{"compound": "orthorhombic K2Au2GeSe4", "space_group": "No. 70", "method": "DFT-r2SCAN", "cell volume per atom [Å³ per atom]": 28.6}
{"compound": "Ga3AlAs4", "space_group": "P3m1", "system": "-1.5% uniaxial strain along [0001]", "method": "MACE-MPA-0+D3(BJ) (machine-learned potential)", "remark": "without LO-TO splitting", "maximum zone-center phonon frequency (no LO-TO splitting) [1/cm]": 352}